Computed values

[DFT (PBEsol)] GeO8Si2Sn in Pmmm: directionally averaged hole effective mass (harmonic mean) = 1.427 m0